* Ti2ZnSn (I4/mmm, #139), (1 0 0) slab, 4.0 Å thick: r2SCAN E_vac − EF 4.08 eV
* Pd2InAl, (110) slab, thickness ≈ 9 Å, Hf substituted for the outermost Al: HSE06 density of electronic states g(E) within roughly 0.2 eV on either side of the Fermi level 0.441 states/eV per atom
* RuFe2Al3 (P4/mmm, #123), (1 1 0) slab, 6.2 Å thick: HISS (remark: doubtful: it includes the strain energy of another functional's geometry) E_surf 1.66 J m-2
* BaIrNiZn (R3m, #160): HSE06 density of electronic states g(E) within roughly 0.4 eV on either side of the Fermi level 0.394 states/eV per atom